Computed values

compound; case; method; remark; size of the quadrupole coupling C_Q of ²H (mean over 19 sites) [MHz]; size of the quadrupole coupling C_Q of ²H (lowest of 19 sites) [MHz]; size of the quadrupole coupling C_Q of ²H (highest of 19 sites) [MHz]; scatter (1σ) of the size of the quadrupole coupling C_Q of ²H (over 19 sites) [MHz]; size of the quadrupole coupling C_Q of ²H (mean over the 3 sites where it's bonded to 1 Ga) [MHz]; size of the quadrupole coupling C_Q of ²H (mean over the 4 sites where it's bonded to 1 Ga and 1 Zn) [MHz]
a-InGaZnO4 (cooling rate 3 K/ps); "H on metal at an O vacancy holding one H (charge -1; with two electrons trapped on metals)"; HSE06 on r²SCAN geometries; "such values missed their lab check, which had only other elements; a learned potential made the glass; some sites may ionize in a larger cell; some sites include a lasting rearrangement of the glass; most sites are probably less stable than at charge +1"; 0.062; 0.039; 0.091; 0.016; 0.086; 0.070